[r2SCAN] Ti3VFe4 in P4/mmm: total magnetic moment per atom = 0.28 μ_B/atom